At the DFT-r2SCAN level, Ti15Sn4WO40 (P1) (remark: or more) shows a hole effective mass in the heaviest direction of 50 mₑ.

According to DFT-r2SCAN, PbGd15O24 (#148) has a hole effective mass in the heaviest direction of 11.79 mₑ, a VB1–VB2 splitting at the VBM of 0.92 eV, a minimum energy spacing between the highest and second-highest valence bands near the band edge of 0.80 eV and a splitting between the spin-up and spin-down valence band maxima of 0.02 eV.

According to a calculation of effective masses (r²SCAN on HSE06's structure, without spin-orbit coupling), SrGa4O7 (#15) (remark: or more) has a hole effective mass in the heaviest direction of 50 mₑ.

At the r²SCAN+rVV10 level, Mg3In2AlP3Se3 (Pmn21) shows a hole effective mass in the heaviest direction of 38.55 mₑ, a VB1–VB2 splitting at the VBM of 0.56 eV, a minimum energy spacing between the highest and second-highest valence bands near the band edge of 0.09 eV and a splitting between the spin-up and spin-down valence band maxima of 0.00 eV.

According to r²SCAN+rVV10, CdBeTe2 (#33) has a hole effective mass in the heaviest direction of 1.11 mₑ, a VB1–VB2 splitting at the VBM of 0.02 eV, a minimum energy spacing between the highest and second-highest valence bands near the band edge of 0.00 eV and a splitting between the spin-up and spin-down valence band maxima of 0.00 eV.

At the DFT-r2SCAN level, BaGa4O7 (#176) shows a hole effective mass in the heaviest direction of 11.31 mₑ, a VB1–VB2 splitting at the VBM of 0.05 eV, a minimum energy spacing between the highest and second-highest valence bands near the band edge of 0.00 eV and a splitting between the spin-up and spin-down valence band maxima of 0.00 eV.

According to DFT-r2SCAN, rhombohedral neodymium aluminum oxide has a hole effective mass in the heaviest direction of 1.97 mₑ, a VB1–VB2 splitting at the VBM of 0.85 eV, a minimum energy spacing between the highest and second-highest valence bands near the band edge of 0.12 eV and a splitting between the spin-up and spin-down valence band maxima of 0.00 eV.

According to r²SCAN+rVV10, Mg2ZnBeTe4 (#7) has a hole effective mass in the heaviest direction of 1.24 mₑ, a VB1–VB2 splitting at the VBM of 0.00 eV, a minimum energy spacing between the highest and second-highest valence bands near the band edge of 0.00 eV and a splitting between the spin-up and spin-down valence band maxima of 0.00 eV.

According to r²SCAN+rVV10, KNaSrTeI2 (#72) (remark: or more) has a hole effective mass in the heaviest direction of 50 mₑ.